Calculated properties

orthorhombic Ge2Si5C (Amm2), neutral interstitial O atom (O_i), 32-atom cell
functional: r²SCAN
largest host-atom relaxation distance: 0.415 Å

tetragonal Y3NbRu4 (P4/mmm), (110) face, 11.6 Å film
functional: r²SCAN
⟨dNN⟩: 2.749 Å
slab thickness d between the centres of the outermost atoms: 9.793 Å
minimum interatomic distance: 2.530 Å

monoclinic HfZrTaSi6 (P2), neutral Hf-site vacancy (V_Hf), 36-atom cell, from the pure elements
functional: HSE06
remark: doubtful: it includes the strain energy of another functional's geometry
formation enthalpy: 4.72 eV

orthorhombic CrIr3 (Pmmn), (100) face, 8.5 Å film
functional: PBEsol
surface formation energy: 2.87 J/m2

monoclinic Mg3ZnCd2S3Se3 (Cm)
functional: HSE06
excess enthalpy over a mechanical mixture of Cm MgZnSSe and Cm MgCdSSe: -2.604 meV/atom

trigonal VSnS2Se2 (P-3m1)
functional: rev-vdW-DF2
N(E) within ~0.4 eV of EF: 0.397 states/eV per atom
spin polarisation near the Fermi level: 63.04 %
maximum site-projected spin moment: 1.152 μB

orthorhombic GaAl7As8 (Amm2), neutral Al-site vacancy (V_Al) (site 2 of 4), 64-atom cell
functional: PBEsol
remark: doubtful: the moment doesn't fit the electron count, so bands are partly filled on this k-mesh
cell spin magnetic moment: 1.75 μB
maximum site-projected spin moment: 0.192 μB

L10 CoPt, Ir-on-Pt substitution (Ir_Pt), 25% Ir
functional: TM
N(E) within ~0.4 eV of EF: 1.122 states/eV per atom
spin polarisation near the Fermi level: -31.82 %
cell spin magnetic moment: 9 μB
maximum site-projected spin moment: 1.854 μB